Computed values

Calculations on the (110) surface of NiCuZnAl (space group P4mm) (6.1 Å film) with r2SCAN yield an average nearest-neighbor distance of 2.446 Å, a film thickness measured between the outermost atomic centers of 4.262 Å and a smallest interatomic separation of 2.337 Å. Calculations on a (101) surface slab of AlPd4Sc5 (~10 Å thick ({510} of the parent cubic lattice), outermost Pd replaced by Au) with PBEsol yield an average nearest-neighbor distance of 2.752 Å, a geometric thickness (center to center of the outermost atoms) of 9.073 Å and a first-neighbor distance from a substitutional site to the film's host atoms of 2.753 Å. Calculations on a (001)-oriented surface of orthorhombic Al2CuAu6 (space group Fmmm) (6.2 Å thick layer) with r2SCAN yield an average nearest-neighbor distance of 2.664 Å, a film thickness measured between the outermost atomic centers of 4.152 Å and a smallest interatomic separation of 2.650 Å. Calculations on a (110)-oriented surface of tetragonal In2AgCa3 (space group P4/mmm) (10.5 Å thick layer) with r2SCAN yield an average nearest-neighbor distance of 3.151 Å, a film thickness measured between the outermost atomic centers of 8.600 Å and a smallest interatomic separation of 3.005 Å. With PBEsol, we obtain for a (001) film of HfNb2Ge (about 8 Å thick (on the ordered crystal's own axes), with Ta for the outermost Nb) an average nearest-neighbor distance of 2.700 Å, a geometric thickness (center to center of the outermost atoms) of 6.253 Å and a first-neighbor distance from a substitutional site to the film's host atoms of 2.683 Å. With PBEsol, we obtain for a (110)-oriented surface of tetragonal Au3Ni (space group P4/mmm) (6.1 Å thick layer) an average nearest-neighbor distance of 2.644 Å, a film thickness measured between the outermost atomic centers of 4.154 Å and a smallest interatomic separation of 2.539 Å. Calculations on the (10-11) surface of V7W6 (space group R-3m) (8.4 Å film) with r2SCAN yield an average nearest-neighbor distance of 2.501 Å, a film thickness measured between the outermost atomic centers of 7.746 Å and a smallest interatomic separation of 2.151 Å. With r2SCAN, we obtain for a (100)-oriented surface of orthorhombic ZnCo2Sc2 (space group Immm) (5.9 Å thick layer) an average nearest-neighbor distance of 2.413 Å, a film thickness measured between the outermost atomic centers of 3.882 Å and a smallest interatomic separation of 2.168 Å. With HSE06, we obtain for the (010) surface of Zn3Se2Te (space group Cc) (18.4 Å film) an average nearest-neighbor distance of 2.479 Å, a film thickness measured between the outermost atomic centers of 17.01 Å and a smallest interatomic separation of 2.393 Å. Calculations on an atomically thin sheet of rhombohedral Ge2Te3 (space group R-3m) (1L) with r2SCAN+rVV10 yield an average nearest-neighbor distance of 2.812 Å, a geometric thickness (center to center of the outermost atoms) of 6.827 Å and a lattice constant a of 3.978 Å. With r2SCAN, we obtain for a (100)-oriented surface of tetragonal AuWTa (space group P4/nmm) (8.2 Å thick layer) an average nearest-neighbor distance of 2.719 Å, a film thickness measured between the outermost atomic centers of 6.988 Å and a smallest interatomic separation of 2.637 Å. With PBEsol, we obtain for a (010) surface slab of CuPt6Co5 (t_film ≈ 11 Å, surface ∥ parent {110}_tet, Ni replacing the outermost Co) an average nearest-neighbor distance of 2.570 Å, a geometric thickness (center to center of the outermost atoms) of 9.420 Å and a first-neighbor distance from a substitutional site to the film's host atoms of 2.536 Å. With HSE06, we obtain for a (001)-oriented surface of monoclinic HgRbBr3 (space group C2/m) (10.2 Å thick layer) an average nearest-neighbor distance of 2.785 Å, a film thickness measured between the outermost atomic centers of 8.054 Å and a smallest interatomic separation of 2.556 Å. Calculations on a (10-10) surface slab of Ga3MnCa3Ge2 (~12 Å thick, indexed on the ordered crystal's axes, outermost Ca replaced by Sr) with PBEsol yield an average nearest-neighbor distance of 2.767 Å, a geometric thickness (center to center of the outermost atoms) of 11.44 Å and a first-neighbor distance from a substitutional site to the film's host atoms of 3.020 Å. With PBEsol, we obtain for a (001)-oriented surface of monoclinic Y6Mg2C (space group C2/m) (11.4 Å thick layer) an average nearest-neighbor distance of 2.614 Å, a film thickness measured between the outermost atomic centers of 8.576 Å and a smallest interatomic separation of 2.383 Å. Calculations on a (11-20)-oriented surface of trigonal Zn2MgSrGe2 (space group P-3m1) (6.4 Å thick layer) with r2SCAN yield an average nearest-neighbor distance of 2.692 Å, a film thickness measured between the outermost atomic centers of 4.672 Å and a smallest interatomic separation of 2.522 Å. With HSE06, we obtain for the (101) surface of BaZnTiSe4 (space group P4/nbm) (9.6 Å film) an average nearest-neighbor distance of 2.497 Å, a film thickness measured between the outermost atomic centers of 9.372 Å and a smallest interatomic separation of 2.327 Å. With PBEsol, we obtain for a (001) surface slab of CrHfP (t ≈ 8 Å, outermost Hf atoms replaced with Zr) an average nearest-neighbor distance of 2.458 Å, a geometric thickness (center to center of the outermost atoms) of 6.157 Å and a first-neighbor distance from a substitutional site to the film's host atoms of 2.634 Å. With r2SCAN, we obtain for the (001) surface of Au4Sn2Bi3 (space group C2/m) (8.1 Å film) an average nearest-neighbor distance of 2.808 Å, a film thickness measured between the outermost atomic centers of 6.724 Å and a smallest interatomic separation of 2.771 Å. With r2SCAN, we obtain for a (110)-oriented surface of orthorhombic Pt3RhV2 (space group Pmm2) (6.6 Å thick layer) an average nearest-neighbor distance of 2.569 Å, a film thickness measured between the outermost atomic centers of 4.400 Å and a smallest interatomic separation of 2.478 Å. Calculations on the (001) surface of SrBiAs (space group Cmcm) (6.5 Å film) with r2SCAN yield an average nearest-neighbor distance of 2.924 Å, a film thickness measured between the outermost atomic centers of 4.537 Å and a smallest interatomic separation of 2.408 Å. Calculations on a (110)-oriented surface of L21 AlNi2Sc (4.2 Å thick layer) with r2SCAN yield an average nearest-neighbor distance of 2.444 Å, a film thickness measured between the outermost atomic centers of 2.603 Å and a smallest interatomic separation of 2.442 Å. Calculations on a (101)-oriented surface of tetragonal AlW2V3 (space group P4/mmm) (11.7 Å thick layer) with r2SCAN yield an average nearest-neighbor distance of 2.564 Å, a film thickness measured between the outermost atomic centers of 10.46 Å and a smallest interatomic separation of 2.435 Å. Calculations on a (010)-oriented surface of monoclinic YCaO4 (space group Cm) (3.7 Å thick layer) with r2SCAN yield an average nearest-neighbor distance of 1.876 Å, a film thickness measured between the outermost atomic centers of 1.970 Å and a smallest interatomic separation of 1.367 Å.